trigonal Hg3S2Se (P-3m1); LDA; lowest optical phonon at the zone centre (negative if imaginary): -84.03 cm⁻¹
SnGe (F-43m), +3% biaxial strain in the (001) plane, other dimensions held; PET-OMAD-S (machine-learned potential); lowest optical phonon at the zone centre (negative if imaginary): 209.8 cm⁻¹
ReO3-type tungsten(VI) oxide; PET-OMAD-S (machine-learned potential); lowest optical phonon at the zone centre (negative if imaginary): -192.9 cm⁻¹
Cu2O (Pn-3m), +0.8% biaxial strain in the (001) plane; rigid-ion Morse (force field); lowest optical phonon at the zone centre (negative if imaginary): -42.12 cm⁻¹